crystal, space group, case, theory, remark, result, observed
wurtzite BP, -, "neutral Cu_i, 36-atom host supercell", PBE, -, theoretical widest gap near the Fermi level 0.520 eV; theoretical gap between filled and empty levels 0.000 eV, "undoped BP (sphalerite): band gap 2.1 eV (298 K, approximate)"
Al2GaP2As, P3m1, "(11-20) surface, 7.9 Å film", PBE+D3(BJ), doubtful: it includes the strain energy of another functional's geometry, surface energy 1.01 J/m2, -